Calculated properties

[r²SCAN] ZrFeSi (space group Pnma), (101) surface, ending in ZrSi over Zr: work function = 3.52 eV
[r²SCAN] Al2Ir2NiFeZr2 (101) surface (space group P-4m2, No. 115), top layer 2 Zr, then 2 Ir: work function = 2.67 eV
[r²SCAN] AlGaSr (10-10) surface (space group P-6m2, No. 187), top layer half a layer of Sr, then Ga: work function = 2.64 eV
[r²SCAN] Cu3Au-type Pt3Zr (100) surface, top layer ZrPt, then 2 Pt: work function = 4.58 eV
[r²SCAN] TiErSi (101) surface (space group P4/nmm, No. 129), top layer half a layer of Si, then Ti: work function = 4.56 eV
[r²SCAN] Cu7Si (space group Fm-3m), (110) surface, ending in 2 Cu (out of Cu3Si) over 4 Cu: work function = 4.68 eV
[r²SCAN] Sn7Mn5 (100) surface (space group I4mm, No. 107), top layer Mn3Sn3, then 2 Sn: work function = 4.28 eV
[r²SCAN] V3C2 (01-12) surface (space group R-3c, No. 167), top layer V, then C: work function = 3.81 eV